DFT results

Calculations on Ge2SeBr2 (R-3m) with r2SCAN+rVV10 yield a V/N of 26 Å³/atom.
With r2SCAN, we obtain for HfTc3B (Pm-3m) a V/N of 14 Å³/atom.
With r2SCAN+rVV10, we obtain for Al2O2Se (Cmc2_1) a V/N of 15 Å³/atom.
Calculations on LiAgI2 (I-42d) with r2SCAN yield a V/N of 34 Å³/atom.